Simulation summary

In experiments on Sb2S3 (Pnma), the cohesive energy is 3.12 eV per atom (heats of formation). In experiments on Sb2S3 (stibnite, Pnma), the density is 4.63 g/cm³ (specific gravity of mineral). Sb2S3 (P2_1/m) (without spin polarization) was studied in r2SCAN+rVV10, where its calculated density equals 4.51 g/cm³ and its E_coh equals 3.26 eV per atom.
The (11-1) surface of CdSnSb2 (P21/c) was studied in r2SCAN+rVV10 (remark: perhaps lowered by a distortion), where its specific surface energy equals 0.37 J/m^2.
Within r²SCAN, Sr2FeCo3Si4 (Cm) is found to have a calculated density of 5.17 g/cm³, an E_coh of 4.51 eV per atom and a density of states at the Fermi energy of 0.36 per eV per atom.
Within r2SCANh, TeO2F2 (P2_1/c) is found to have a mean atomic volume of 13.0 Å^3/atom.
Within r²SCAN, BaLaSbO5 (P2_12_12_1) is found to have a net magnetization of 0.00 μB per atom.
YMo2N5 (P21/c) was studied in r²SCAN, where its enthalpy of formation equals -0.69 eV per atom.
Within r²SCAN, Rb2NiSe3 (P2_1/m) is found to have a calculated density of 4.33 g/cm³ and an E_coh of 3.18 eV per atom.
Within r²SCAN, SrZr2VN5 (I4/mcm) is found to have a calculated density of 5.93 g/cm³, an energy relative to competing phases of 118 meV/atom, an E_coh of 6.06 eV per atom and a density of states at the Fermi energy of 0.10 per eV per atom.
HfTi3O5 (P-1) was studied in r2SCAN+U, where its maximum local magnetic moment equals 0.87 μB and its μ_0M equals 0.00 T.
Sr3AgNb3O11 (Cmc21) was studied in r²SCAN, where its calculated density equals 5.25 g/cm³ and its E_coh equals 6.19 eV per atom.
BaHfSeS2 (P2_12_12_1) was studied in r2SCAN+rVV10, where its enthalpy of formation equals -2.07 eV per atom.
Within r²SCAN, MnCoIr2 (P4/mmm) is found to have a net magnetization of 0.25 μB per atom.
Within r2SCAN+rVV10, WBi (Cmce) is found to have a mean atomic volume of 24.4 Å^3/atom.
Within r²SCAN, Li6NI3 (Fm-3m) is found to have a net magnetization of 0.00 μB per atom.
Within r²SCAN, alpha-Mn2GeO4 is found to have a maximum local magnetic moment of 4.21 μB, a μ_0M of 0.00 T and an energy of the lowest non-ferromagnetic order relative to the ferromagnetic state of -37 meV per magnetic atom.
Within r2SCAN+rVV10, Sn3O5Te (Pmn2_1) is found to have an enthalpy of formation of -1.53 eV per atom.